We ran r2SCAN+rVV10 on a free-standing (-101) film of 8 cation layers cut from monoclinic (P21/c) HfO2 (at +1.5% biaxial strain, bare) (remark: not checked against measurements) and found that its mean cation Bader charge in cation layer 1 (counted from the surface, mean of both faces) is 2.57 e, its mean cation Bader charge in cation layer 2 (counted from the surface, mean of both faces) is 2.64 e, its mean cation Bader charge in cation layer 3 (counted from the surface, mean of both faces) is 2.66 e and its mean cation Bader charge in cation layer 4 (counted from the surface, mean of both faces) is 2.66 e. When a Pca2_1 ZrO$_{2}$ (110) slab in vacuum (8 cation layers) (c as the polar axis, 2 O removed from each side per 37 Å² cell, 2 F added for every O removed) is calculated with r2SCAN+rVV10 (remark: not checked against measurements), the mean cation Bader charge in cation layer 1 (counted from the surface, mean of both faces) is 2.73 e, the mean cation Bader charge in cation layer 2 (counted from the surface, mean of both faces) is 2.69 e, the mean cation Bader charge in cation layer 3 (counted from the surface, mean of both faces) is 2.68 e and the mean cation Bader charge in cation layer 4 (counted from the surface, mean of both faces) is 2.68 e. We ran r2SCAN+rVV10 on a Pca2_1 Hf$_{0.5}$Zr$_{0.5}$O$_{2}$ (011) slab in vacuum (8 cation layers) (polar along c, Hf and Zr ordered in alternate layers, positive face carrying 2 extra OH⁻ and negative face 2 extra H⁺ per 37 Å²) (remark: not checked against measurements) and found that its mean cation Bader charge in cation layer 1 (counted from the polarization's positive face) is 2.62 e, its mean cation Bader charge in cation layer 2 (counted from the polarization's positive face) is 2.66 e, its mean cation Bader charge in cation layer 3 (counted from the polarization's positive face) is 2.66 e, its mean cation Bader charge in cation layer 4 (counted from the polarization's positive face) is 2.67 e, its mean cation Bader charge in cation layer 5 (counted from the polarization's positive face) is 2.67 e and its mean cation Bader charge in cation layer 6 (counted from the polarization's positive face) is 2.66 e.